Simulation summary

Within BLYP, the (001) surface of HfTiS4 (P21) (12.2 Å film) is found to have an electron affinity (EA) of 4.30 eV. Within r2SCAN+rVV10, a sheet of ZnSbI (Cmcm) (1 layer) is found to have an electron affinity (EA) of 4.00 eV.